a free-standing (211) film of 5 cation layers cut from antipolar orthorhombic (Pbca) Hf0.5Zr0.5O2, indexed on a 10.0 × 5.2 × 5.1 Å cell, Hf and Zr in alternate planes, with 3 HF taken up on each face per 90 Å² cell / r²SCAN on r²SCAN+rVV10 geometries (remark: not checked against measurements) / surface energy (mean of both faces, relative to the crystal and free HF at 0 K) 0.22 J/m² / energy relative to the bulk monoclinic (P21/c) phase and free HF at 0 K 104.1 meV per cation / energy of the crystal that it was cut from relative to the bulk monoclinic (P21/c) phase 40.9 meV per cation / energy change from the bare film (per HF taken up, negative if favorable) -2.032 eV